formula	space group	method	formation energy [eV per atom]
thallium(I) metavanadate	Pbcm	r²SCAN+U	-1.99
SrPdBN	P4/nmm	r2SCAN	-0.99
Cd2GeS4	Fd-3m	r2SCAN	-0.50
Hf2Tl3BBi2	P-3m1	r²SCAN+rVV10	-0.28